DFT results

formula	case	theory	remark	energy difference from the polar Pca2_1 film, E − E_film(Pca2_1) [meV per formula unit]
Ba-doped m-Hf0.5Zr0.5O2 (P21/c), 3.12 cat% Ba, with 1.56% compensating O vacancies	in-plane cell vectors of the polar phase's (001) plane scaled by -2% biaxial strain, own orientation of lowest energy, one special quasi-random Zr16Hf15BaO63 cell	HSE06 on r2SCAN+rVV10 geometries	not checked against measurements	-35.9
tetragonal (P42/nmc) HfO2 with Y on 6.25% of the cation sites and compensating vacancies on 1.56% of the O sites	clamped to the polar phase's (001) plane at +2% biaxial strain, in its own lowest orientation, one quasi-random Hf30Y2O63 cell	DFT-r2SCAN	the same calculation in r2SCAN+rVV10 missed its lab check; the tetragonal cell is distorted, and is tetragonal only on average	9.7
polar Pca2₁ orthorhombic ZrO2	+2% biaxial strain relative to the polar phase's (011) plane, lowest-energy orientation for this phase	r2SCAN+rVV10	not checked against measurements	0.0
Er-doped antipolar orthorhombic Pbca Hf0.5Zr0.5O2 with 6.25% Er on the cation sites and 1.56% charge-compensating O vacancies on the O sites	in-plane cell vectors of the polar phase's (111) plane scaled by -2% biaxial strain, own orientation of lowest energy, one special quasi-random Hf15Zr15Er2O63 cell	DFT (LDA)	not checked against measurements	-12.6
monoclinic (P21/c) HfO2 with N on 3.12% of the anion sites and compensating vacancies on 1.56% of the O sites	clamped to the polar phase's (001) plane at 0% biaxial strain, in its own lowest orientation, Hf32O61N2 cell	DFT-PBEsol	not checked against measurements	-59.6
Ga-doped antipolar orthorhombic Pbca ZrO2 with 6.25% Ga on the cation sites and 1.56% charge-compensating O vacancies on the O sites	in-plane cell vectors of the polar phase's (111) plane scaled by +1% biaxial strain, own orientation of lowest energy, one special quasi-random Zr30Ga2O63 cell	HSE06 on r2SCAN+rVV10 geometries	not checked against measurements	14.4
monoclinic P21/c HfO2 doped with 6.25% Ti on the cation sites	in-plane cell vectors of the polar phase's (001) plane scaled by +1% biaxial strain, own orientation of lowest energy, one special quasi-random Hf30Ti2O64 cell	DFT-PBEsol	not checked against measurements	-59.7
HfO2:Al (Pca2₁, 12.5% cation-site substitution, 3.12% of O sites vacant for charge balance)	in-plane cell vectors of the polar phase's (001) plane scaled by 0% biaxial strain, own orientation of lowest energy, one special quasi-random Hf28Al4O62 cell	r2SCAN+rVV10	not checked against measurements; a more distorted form of the stress-free polar phase is lower	0.0
monoclinic (P21/c) ZrO2 with Zn on 3.12% of the cation sites and compensating vacancies on 1.56% of the O sites	clamped to the polar phase's (001) plane at +2% biaxial strain, in its own lowest orientation, one quasi-random Zr31ZnO63 cell	DFT-r2SCAN	not checked against measurements	-79.5
antipolar orthorhombic (Pbca) ZrO2 with Ga on 12.5% of the cation sites and compensating vacancies on 3.12% of the O sites	clamped to the polar phase's (111) plane at +2% biaxial strain, in its own lowest orientation, one quasi-random Zr28Ga4O62 cell	DFT-PBEsol	not checked against measurements; the polar phase is strongly distorted	47.3
monoclinic P21/c HfO2 doped with 6.25% Sn on the cation sites	in-plane cell vectors of the polar phase's (001) plane scaled by -2% biaxial strain, own orientation of lowest energy, one special quasi-random Hf30Sn2O64 cell	DFT-r2SCAN	not checked against measurements	-48.9
tetragonal (P42/nmc) phase of HfO2 doped with La on 6.25% of cation sites, with 1.56% of the O sites vacant for charge compensation	in-plane cell vectors of the polar phase's (001) plane scaled by -1% biaxial strain, own orientation of lowest energy, one special quasi-random Hf30La2O63 cell	DFT (LDA)	the same calculation in r2SCAN+rVV10 missed its lab check; the tetragonal cell is distorted, and is tetragonal only on average	25.2
HfO2:Sc (Pca2₁, 6.25% cation-site substitution, 1.56% of O sites vacant for charge balance)	in-plane cell vectors of the polar phase's (001) plane scaled by -1% biaxial strain, own orientation of lowest energy, one special quasi-random Hf30Sc2O63 cell	r2SCAN+rVV10	not checked against measurements	0.0
tetragonal (P42/nmc) phase of Hf0.5Zr0.5O2 doped with Ga on 12.5% of cation sites, with 3.12% of the O sites vacant for charge compensation	in-plane cell vectors of the polar phase's (111) plane scaled by +2% biaxial strain, own orientation of lowest energy, one special quasi-random Hf14Zr14Ga4O62 cell	HSE06 on r2SCAN+rVV10 geometries	the same calculation in r2SCAN+rVV10 missed its lab check; the polar phase is strongly distorted; the tetragonal cell is distorted, and is tetragonal only on average	-23.7
Ca-doped antipolar orthorhombic Pbca HfO2 with 6.25% Ca on the cation sites and 3.12% charge-compensating O vacancies on the O sites	in-plane cell vectors of the polar phase's (111) plane scaled by 0% biaxial strain, own orientation of lowest energy, one special quasi-random Hf30Ca2O62 cell	DFT-PBEsol	not checked against measurements	-16.8